ordered Cs0.5K0.5CdCl2Br (I4/mmm, #139) by PET-OMat-S (machine-learned potential) (remark: doubtful: the cell and its end members may not have kept one structure) => energy of mixing from CsCdCl2Br and KCdCl2Br in the P4/mmm structure 1.127 meV/atom